[DFT (r2SCAN)] CoLaSn2(131) slab in Cmcm, orthorhombic (remark: on (131), next to Co and La): energy of NH3's fragments side by side in r2SCAN = -1.14 eV
[DFT (r2SCAN)] CsTa3Te2S4 in Amm2: bulk modulus = 34 GPa
[DFT (r2SCAN)] B2MoTa(21-1) slab in P2_1/m, monoclinic (remark: on (21−1), next to Ta, at a higher saddle than the lowest, with the bond at 1.22 Å): transition-state energy for splitting N2 in r2SCAN = 0.28 eV
[DFT (PBEsol)] Ta6PdSb in Cmcm: shear modulus = 37 GPa, Young's modulus = 103 GPa
[DFT (r2SCAN)] Cu5Sn4 in Pmm2, orthorhombic: formation energy = 0.06 eV/atom
[hybrid DFT (HSE06)] S3SeSi2 in C2, monoclinic: calculated least direct gap = 2.43 eV, calculated band gap with spin-orbit coupling = 2.42 eV
[DFT (r2SCAN)] dilithium chromate in Fd-3m, cubic: density = 3.18 g/cm³, energy above competing phases = 23 meV/atom, cohesive energy = 4.69 eV/atom [observed: Li2CrO4 (phenacite structure, R-3): density 2.426 g/cm³]
[hybrid DFT (HSE06)] Ga8O28PbTi7 in P1, triclinic: volume = 12.6 Å³/atom
[DFT (r2SCAN)] C2Ta3 in P-3m1, trigonal: volume = 12.8 Å³/atom
[hybrid DFT (HSE06)] AsGa3S3 in R3m, rhombohedral: calculated band gap = 1.99 eV
[r²SCAN+U] potassium cuprate(III) in Pnma, orthorhombic: shear modulus = 16 GPa, Young's modulus = 42 GPa
[DFT (r2SCAN)] CoIr3Tc4 in Amm2, orthorhombic: formation energy = -0.22 eV/atom